Calculated properties

Co at the coincidence interface of Ir(111) with bcc Ta(110), 1 solute per 0.77 nm², 6:5 surface unit cell match, twist angle 19.5°, Ta strain 0.8% and -1.3% by r²SCAN (remark: this method missed its lab check; an idealized interface, with no sites tried inside the Ta; the conductor would break within itself first) -> change in Griffith work of interfacial separation per solute atom (Rice-Wang, negative if embrittling), solute on the tantalum fracture surface 0.20 eV, change in the Griffith work of interfacial separation due to the solute (solute on the Ta fracture surface) 0.04 J m⁻²
α-cristobalite SiO2(101) with a single-silanol density of 4.9 nm⁻², loss peak (mostly the umbrella of CH3 bonded to Si) in the infrared difference spectrum (after less before, reacting groups only, field normal to the surface, 20 cm-1 line width) of the step O-SiMe3* + SiH(NMe2)3 → O-SiH(NMe2)2* + SiMe3(NMe2) (earlier: SiMe3(NMe2) binds at O-H and loses NMe2 as HNMe2), cell covering 1.6 square nanometres by r²SCAN+rVV10 (remark: not checked against measurements; the product may have lower forms) -> IR int. loss (normalized per cell, height-matched single line) 12 km/mol
4H-CSi, complex formed by a substitutional arsenic impurity at the silicon site and a vacancy on the silicon sublattice (AsSi–VSi), kk configuration on Si sites, total magnetic moment 2 μ_B for q = -1 and 1 μ_B for q = -2 by HSE06 (remark: the spin is unsure; such values missed their lab check) -> structural relaxation energy of the q = -1 state from the atomic positions of the q = -2 state 0.34 eV, HR factor, q = -1, starting at the q = -2 geometry 4.7, accepting-mode phonon energy ħΩ for charge state -1, along the -1/-2 configuration coordinate 64 meV, structural relaxation energy of the q = -2 state from the atomic positions of the q = -1 state 0.34 eV, HR factor, q = -2, starting at the q = -1 geometry 4.5, accepting-mode phonon energy ħΩ for charge state -2, along the -1/-2 configuration coordinate 67 meV
HfZrO4 in P21, interstitial Cr, an ordered alloy by HSE06 -> shortest Cr–O bond length, q = +5 1.67 angstrom, shortest Cr–O bond length, q = +4 1.81 angstrom, shortest Cr–O bond length, q = +3 1.89 angstrom, shortest Cr–O bond length, q = +2 1.93 angstrom, shortest Cr–O bond length, q = +1 1.95 angstrom, shortest Cr–O bond length, q = -1 1.96 angstrom
IrSi in Pnma, No. 62, niobium interstitial migration, short axis b, intermediate axis a, long axis c by r²SCAN -> Bader charge on Nb at the saddle point 1.48 e, Nb magnetic moment at the saddle point 0 Bohr magnetons, relaxation volume ΔV_rel at the transition state 24.4 Å^3, shortest Nb-Ir interatomic distance at the saddle point 2.42 angstrom, shortest Nb-Si interatomic distance at the saddle point 2.48 angstrom
formation of Mo(PF3)4* and NH3* from Mo(NH3)(PF3)4* on the Mo/N-terminated (001) facet of β-phase Mo2N by RPBE//rev-vdW-DF2 (remark: this method puts whole depositions too far uphill; the program warned about an electronic state) -> reaction energy with each species adsorbed separately -1.46 eV
hydroxylated (1-102) surface of α-Al2O3 at OH coverages of 4.1 nm⁻² (terminal) and 4.1 nm⁻² (bridging), band of the O-H stretch of hydrogen-bonded OH bonded to three Al (the 2nd highest in wavenumber of 3 such; one mode per cell) at the reacting site after the step O-H* + SiMe3(NMe2) → O-SiMe3* + HNMe2, cell covering 1.2 square nanometres by r²SCAN+rVV10 (remark: such values missed their lab check in r2SCAN+rVV10; the product may have lower forms) -> vibrational frequency in the harmonic approximation 2925 cm-1, harmonic frequency of the deuterated isotopologue (D replacing H) 2140 cm-1
monoclinic HfO2, complex formed by a substitutional lanthanum impurity at the hafnium site and a substitutional zirconium impurity at the hafnium site (LaHf–ZrHf), net magnetization 3 μB (q = +2), 2 μB (q = +1) by HISS (remark: from an extrapolated curve; such values missed their lab check) -> structural relaxation energy of the q = +2 state from the atomic positions of the q = +1 state 1.34 eV, HR factor, q = +2, starting at the q = +1 geometry 44